formula & symmetry & method & result \\
\hline
monoclinic TiMnLi$_2$Se$_4$ & P2/m & r²SCAN & minimum Ti–Se interatomic distance 2.59 Å; minimum Mn–Se interatomic distance 2.62 Å; minimum Li–Se interatomic distance 2.70 Å \\
monoclinic Ba$_6$Si$_2$I$_3$Br & C2/m & r²SCAN+rVV10 & minimum Ba–Si interatomic distance 3.04 Å; minimum Ba–Br interatomic distance 3.40 Å; minimum Ba–I interatomic distance 3.58 Å \\
monoclinic SnSrSi & C2/m & r²SCAN & shortest Si–Si distance 2.41 Å; minimum Sn–Si interatomic distance 2.70 Å; minimum Sr–Si interatomic distance 3.19 Å \\
hexagonal Cr$_3$Zn$_2$O$_8$ & P6$_3$mc & r²SCAN+U & minimum Cr–O interatomic distance 1.85 Å; minimum Zn–O interatomic distance 1.94 Å \\
tetragonal CuRhHf$_2$ & P4/mmm & r²SCAN & minimum Hf–Cu interatomic distance 2.81 Å; minimum Hf–Rh interatomic distance 2.81 Å \\
cubic PuLaCs$_2$O$_6$ & Fm$\bar{3}$m & r²SCAN & minimum Pu–O interatomic distance 2.02 Å; minimum La–O interatomic distance 2.45 Å; minimum Cs–O interatomic distance 3.17 Å \\
tetragonal PaCaLiF$_8$ & I$\bar{4}$ & r²SCAN & minimum Li–F interatomic distance 1.91 Å; minimum Pa–F interatomic distance 2.18 Å; minimum Ca–F interatomic distance 2.30 Å \\
tetragonal Sn$_4$Zn$_3$CuBa$_2$ & P$\bar{4}$m2 & r²SCAN & minimum Zn–Sn interatomic distance 2.69 Å; minimum Cu–Sn interatomic distance 2.72 Å; minimum Ba–Cu interatomic distance 3.57 Å \\
monoclinic rubidium dihydrogen phosphite & P2$_1$/c & r²SCAN & minimum H–O interatomic distance 1.00 Å; minimum H–P interatomic distance 1.41 Å; minimum P–O interatomic distance 1.50 Å; minimum Rb–O interatomic distance 2.90 Å \\
orthorhombic Au$_3$Zr$_2$Sc & Cmmm & r²SCAN & minimum Sc–Au interatomic distance 2.82 Å; minimum Zr–Au interatomic distance 2.82 Å \\
monoclinic Cr$_4$Y$_2$Si$_3$C$_3$ & C2/c & r²SCAN & minimum Cr–C interatomic distance 1.98 Å; minimum Y–C interatomic distance 2.37 Å; shortest Si–Si distance 2.63 Å \\
orthorhombic Au$_5$Ag$_6$Sb & Immm & r²SCAN & minimum Ag–Au interatomic distance 2.87 Å; minimum Au–Sb interatomic distance 2.95 Å \\
rhombohedral Sn$_4$Rh$_2$Mg & R$\bar{3}$m & r²SCAN & minimum Rh–Sn interatomic distance 2.71 Å; minimum Mg–Rh interatomic distance 2.72 Å \\
HgPtAsO6 & P-31c & r²SCAN & minimum As–O interatomic distance 1.85 Å; minimum Pt–O interatomic distance 1.97 Å; minimum Hg–O interatomic distance 2.35 Å \\
monoclinic PuSr$_2$NaO$_6$ & P2$_1$/c & r²SCAN & minimum Pu–O interatomic distance 1.99 Å; minimum Na–O interatomic distance 2.34 Å; minimum Sr–O interatomic distance 2.49 Å \\
orthorhombic PdMo$_3$Ti$_4$ & Pmmm & r²SCAN & minimum Ti–Mo interatomic distance 2.66 Å; minimum Ti–Pd interatomic distance 2.73 Å \\
tetragonal Ga$_4$ZnCdS$_8$ & P$\bar{4}$ & r²SCAN & minimum Ga–S interatomic distance 2.28 Å; minimum Zn–S interatomic distance 2.37 Å; minimum Cd–S interatomic distance 2.51 Å \\
tetragonal Pd$_2$La$_2$Ca & P4/mbm & r²SCAN & shortest Pd–Pd distance 2.99 Å; minimum La–Pd interatomic distance 3.14 Å; minimum Ca–Pd interatomic distance 3.16 Å \\
hexagonal Zn$_2$Cu$_3$Ba & P6/mmm & r²SCAN & minimum Cu–Zn interatomic distance 2.54 Å; minimum Ba–Zn interatomic distance 3.25 Å \\
monoclinic Bi$_3$Te$_2$Se$_2$ & C2/m & r²SCAN+rVV10 & minimum Bi–Se interatomic distance 2.86 Å; minimum Bi–Te interatomic distance 3.11 Å \\
monoclinic Zn$_3$Cu$_4$Sc$_2$ & C2/m & r²SCAN & shortest Cu–Cu distance 2.40 Å; minimum Cu–Zn interatomic distance 2.55 Å; minimum Sc–Cu interatomic distance 2.61 Å \\
Y5Ge3S & P63/mcm & r²SCAN & minimum Y–S interatomic distance 2.72 Å; minimum Y–Ge interatomic distance 3.00 Å \\
rhombohedral Al$_2$ZnCuSc$_4$ & R$\bar{3}$m & r²SCAN & minimum Sc–Cu interatomic distance 2.85 Å; minimum Sc–Al interatomic distance 2.88 Å; minimum Sc–Zn interatomic distance 2.91 Å \\
orthorhombic Ga$_3$Pd$_2$Y & Cmcm & r²SCAN & minimum Pd–Ga interatomic distance 2.50 Å; shortest Ga–Ga distance 2.52 Å; minimum Y–Ga interatomic distance 2.97 Å \\